{"compound": "Sn2CaF6", "space_group": "Pnnm, orthorhombic", "method": "DFT (r2SCAN)", "net moment [μB per atom]": 0.0}
{"compound": "Ag3Yb3Ge2As", "space_group": "P-62m, hexagonal", "method": "DFT (r2SCAN)", "net moment [μB per atom]": 0.1}